DFT results

Compound, Space group, Functional, Result
TiPt, Cmcm, r2SCAN, "absorption cross section per particle volume (C_abs/V) for a small sphere immersed in water, 400 to 700 nm 12 μm²/μm³; absorption cross section per particle volume (C_abs/V) for a small sphere immersed in water, 700 to 1350 nm 3.5 μm²/μm³"
NaCaHgSb, F-43m, r2SCAN+rVV10, shear modulus μ 24.5 GPa; E 59.9 GPa; ν 0.22; mass density 6.04 g/cm³; bulk modulus of elasticity 36.1 GPa; universal anisotropic index 0.11
YSc5Sb6, C2/m, r2SCAN+rVV10, (ρλ)_max (worst transport axis) 54.1 ×10⁻¹⁶ Ω m²
C22H24CuN4O4, P-1, r2SCAN+rVV10, electric field gradient V_zz at Cu -5.39 ×10²¹ V/m²; asymmetry parameter of the electric field gradient at Cu 0.86; abs(C_Q) for Cu 28.6 MHz; highest nuclear quadrupole resonance frequency of copper 16.0 MHz